Computed values

## (010)-oriented UAg2Tl2Se4 surface (space group C2/m), 8.3 Å thin film
LDA results
maximum site-projected spin moment: 2.090 μ_B

## (110)-oriented VNbO4 surface (space group C2/c), 8.8 Å thin film
r2SCAN results
maximum site-projected spin moment: 1.600 μ_B